First-principles data

Within r2SCAN meta-GGA, Si at the Σ11 (113)[1$\bar{1}$0] symmetric tilt grain boundary in fcc Ir (replacing Ir, 8.16 solute atoms per nm²) (remark: the solute changed the boundary's structure) is found to have a smallest distance between an silicon atom and any iridium atom of 2.46 Å, a d$_{min}$(Si-Si) of 2.72 Å, a net atomic charge of the Si solute from Bader analysis of 1.31 e and a grain boundary expansion relative to the clean boundary, measured along the boundary normal of -0.22 Å.